Calculated properties

At the LDA level, a Ta(Nb) center in cubic Sr3Nb4O12 (Im-3) (1/8 substitution) (remark: doubtful: it includes the strain energy of another functional's geometry) shows a substitutional energy of -0.98 eV.
At the TM level, a Rh(Ti) center in rhombohedral Ti3Ni4 (R-3) (1/12 substitution) (remark: doubtful: it includes the strain energy of another functional's geometry) shows a substitutional energy of 0.37 eV.
According to MACE-MPA-0 (machine-learned potential), a Mn(Ta) center in orthorhombic TaIrSi (Pnma) (1/8 substitution) has a substitutional energy of 0.87 eV.
At the PET-OMAD-S (machine-learned potential) level, a Sn(Sb) center (9-fold site) in hexagonal BaPd6Sb4 (P-6m2) (1/12 substitution) shows a substitutional energy of -0.19 eV.